DFT results

r²SCAN predicts that LaYO2Se (P21/m) has a mean longitudinal polar phonon of 41 meV. r²SCAN+rVV10 and r²SCAN predicts that GeSb4S7 (P21/m) has a mean longitudinal polar phonon of 25 meV. r²SCAN+rVV10 and r²SCAN gives SbSiTe3 (R-3) a mean longitudinal polar phonon of 17 meV. r²SCAN predicts that Hf2TiPd4Sb4 (I-42m) has a mean longitudinal polar phonon of 25 meV. r²SCAN+rVV10 and r²SCAN gives BaSeS2 (P-421m) a mean longitudinal polar phonon of 22 meV. r²SCAN+rVV10 and r²SCAN predicts that Ag2CdSiTe3S (Cm) has a mean longitudinal polar phonon of 21 meV. r²SCAN predicts that YCuOS (P4/nmm) has a mean longitudinal polar phonon of 40 meV. r²SCAN gives Sr3GaN3 (P63/m) a mean longitudinal polar phonon of 50 meV. r²SCAN predicts that half-Heusler LiAlSi has a mean longitudinal polar phonon of 52 meV. r²SCAN+rVV10 and r²SCAN gives Rb2Pd3Se4 (Fddd) a mean longitudinal polar phonon of 11 meV. r²SCAN gives GaAlS3 (Cc) a mean longitudinal polar phonon of 38 meV. r²SCAN predicts that orthorhombic antiperovskite Ca3GeO (Pnma) has a mean longitudinal polar phonon of 30 meV. r²SCAN predicts that Y2Cu2O2SeS (P4mm) has a mean longitudinal polar phonon of 37 meV. r²SCAN+rVV10 and r²SCAN predicts that wurtzite GaSb (P63mc) has a mean longitudinal polar phonon of 29 meV. r²SCAN gives CaBe2As2 (P-3m1) a mean longitudinal polar phonon of 41 meV. r²SCAN predicts that Zr2Pd2AlSb (I-42d) has a mean longitudinal polar phonon of 27 meV. r²SCAN predicts that Al2(CN2)3 (R-3c) has a mean longitudinal polar phonon of 85 meV. r²SCAN predicts that Ho2O2S (P-3m1) has a mean longitudinal polar phonon of 58 meV. r²SCAN gives BaSrTi2N4 (P4mm) a mean longitudinal polar phonon of 61 meV. r²SCAN predicts that RuSi2 (Cmce) has a mean longitudinal polar phonon of 52 meV. r²SCAN gives Zr3SnO8 (I-42m) a mean longitudinal polar phonon of 58 meV. r²SCAN+rVV10 and r²SCAN gives GaSiPS (P3m1) a mean longitudinal polar phonon of 45 meV. r²SCAN+rVV10 and r²SCAN predicts that W3Te2Se4 (P-6m2) has a mean longitudinal polar phonon of 27 meV. r²SCAN+rVV10 and r²SCAN gives chalcopyrite AgAlTe2 a mean longitudinal polar phonon of 30 meV.